{"formula": "Ta10CoIr", "sg": "No. 12", "xc": "r²SCAN", "mean distance from Ir to its 8 nearest neighbours [Å]": 2.794, "mean distance from Co to its 8 nearest neighbours [Å]": 2.765}
{"formula": "Nb10CoIr", "sg": "No. 12", "xc": "r²SCAN", "mean distance from Ir to its 8 nearest neighbours [Å]": 2.783, "mean distance from Co to its 8 nearest neighbours [Å]": 2.776}
{"formula": "Sc8CoIr", "sg": "No. 2", "xc": "r²SCAN", "mean distance from Ir to its 8 nearest neighbours [Å]": 2.746}